{"compound": "Y-substituted HfO2 in the tetragonal P42/nmc structure (6.25% of cation sites, filled layer by layer in adjacent planes normal to the polar phase's c axis) with charge-balancing vacancies on 1.56% of the O sublattice", "system": "Hf30Y2O63 supercell, cell shape and volume relaxed to zero stress", "method": "r2SCAN+rVV10", "remark": "the cell is held, and may deform if free", "mean Born effective charge of Y [e]": 3.96, "mean Born effective charge of Hf [e]": 5.24, "mean Born effective charge of O [e]": -2.62}
{"compound": "baddeleyite-type ZrO2 (P21/c) containing compensating V_O on 3.12% of the O sublattice and 12.5% Y (cation basis) that fills in turn neighboring cation planes whose normal is the polar phase's b axis", "system": "Zr28Y4O62 supercell, cell shape and volume relaxed to zero stress", "method": "r2SCAN+rVV10", "mean Born effective charge of Y [e]": 3.92, "mean Born effective charge of Zr [e]": 5.22, "mean Born effective charge of O [e]": -2.61}
{"compound": "Y-substituted m-phase Hf0.5Zr0.5O2 (P21/c) with an Y cation fraction of 6.25% and a compensating O-vacancy fraction of 1.56%", "system": "polar-phase (001) in-plane lattice, ε∥ = 0%, this phase in its lowest-energy epitaxial orientation, single quasirandom Hf15Zr15Y2O63 supercell", "method": "r2SCAN+rVV10", "mean Born effective charge of Y [e]": 3.91, "mean Born effective charge of Hf [e]": 5.13, "mean Born effective charge of Zr [e]": 5.22, "mean Born effective charge of O [e]": -2.59}
{"compound": "tetragonal (P42/nmc) ZrO2 with Y on 6.25% of the cation sites and Nb on 6.25% of the cation sites", "system": "clamped to the polar phase's (001) plane at -2% biaxial strain, in its own lowest orientation, one quasi-random Zr28Y2Nb2O64 cell", "method": "r2SCAN+rVV10", "mean Born effective charge of Y [e]": 4.03, "mean Born effective charge of Zr [e]": 5.46, "mean Born effective charge of Nb [e]": 6.12, "mean Born effective charge of O [e]": -2.71}
{"compound": "tetragonal (P42/nmc) HfO2 with Y on 6.25% of the cation sites and Nb on 6.25% of the cation sites", "system": "clamped to the polar phase's (001) plane at -2% biaxial strain, in its own lowest orientation, one quasi-random Hf28Y2Nb2O64 cell", "method": "r2SCAN+rVV10", "remark": "the tetragonal cell is distorted, and is tetragonal only on average", "mean Born effective charge of Y [e]": 3.98, "mean Born effective charge of Hf [e]": 5.24, "mean Born effective charge of Nb [e]": 6.07, "mean Born effective charge of O [e]": -2.61}